Q: What does r²SCAN ΔSCF on r²SCAN+rVV10 geometries give for a surface Hf atom (bonded to 6 O, and to S of the adsorbate; 1.8 Å below the adsorbate-free surface's top heavy atom) beside intact adsorbed MeSH on hydroxylated monoclinic HfO2(-111), with 2.3 terminal OH and 2.3 bridging OH per nm² (coverage 0.76 per nm²) (remark: its lab check passed, but had no case like this; less sure for a transition metal in a compound)?
A: The E_B(Hf 4f7/2) − E_B(substrate Hf 4f7/2) is 0.11 eV, the initial-state Hf 4f7/2 chemical shift referenced to the substrate signal is 0.11 eV and the core-hole screening contribution to the Hf 4f7/2 BE shift relative to the substrate signal is 0.00 eV.